Calculated properties

Y5Ge6 (Cmcm)
functional: r2SCAN+rVV10
ρ: 6.01 g/cm3
signed distance to the hull of all other phases (positive above): 14 meV per atom
cohesion energy: 5.12 eV per atom
total density of states (TDOS) at E_F: 0.42 per eV per atom

Li4AgF5 (R-3m)
functional: r²SCAN
ρ: 4.20 g/cm3
signed distance to the hull of all other phases (positive above): 16 meV per atom
cohesion energy: 4.11 eV per atom

InRuO4 (P21/c)
functional: r²SCAN
ρ: 6.61 g/cm3
signed distance to the hull of all other phases (positive above): 5 meV per atom
cohesion energy: 4.71 eV per atom

CsY2CuSe4 (Cmcm)
functional: r²SCAN
ρ: 5.23 g/cm3
signed distance to the hull of all other phases (positive above): 4 meV per atom
cohesion energy: 4.61 eV per atom

CaPrNi2O6 (Pmn21)
functional: r²SCAN
ρ: 6.18 g/cm3
signed distance to the hull of all other phases (positive above): 32 meV per atom
total density of states (TDOS) at E_F: 0.16 per eV per atom

Mn3FeAl4 (P4/mmm)
functional: r²SCAN
ρ: 5.01 g/cm3
signed distance to the hull of all other phases (positive above): 14 meV per atom
cohesion energy: 3.88 eV per atom
total density of states (TDOS) at E_F: 0.49 per eV per atom

BaGe2 (Pnma)
functional: r2SCAN+rVV10
ρ: 5.22 g/cm3
signed distance to the hull of all other phases (positive above): -48 meV per atom
cohesion energy: 4.09 eV per atom
experimental value: density = 5.14 g/cm³ (orthorhombic BaSi2 type)

Sc2Ni3P4 (P-4m2)
functional: r²SCAN
ρ: 5.18 g/cm3
signed distance to the hull of all other phases (positive above): 11 meV per atom
cohesion energy: 4.99 eV per atom
total density of states (TDOS) at E_F: 0.31 per eV per atom